{"compound": "RbCuSe (rubidium copper selenide)", "space_group": "P-6m2", "method": "MS2", "computed smallest direct gap [eV]": 0.380}
{"compound": "Ga7P2As2Sb3", "space_group": "I-4m2", "method": "LC-ωPBE+SOC", "computed smallest direct gap [eV]": 4.822}